Formula  Method  Remark  Energy of the substitutional Bi above the most stable state of Bi there [eV]  Energy of the pair of substitutional Bi and a vacancy on Cu sites above the most stable state of Bi there [eV]
bismuth grain-boundary diffusion along the CSL Σ5 (310)[001] symmetric tilt boundary in face-centred cubic copper  RPBE  the same calculation in r2SCAN missed its lab check  0.09  0.00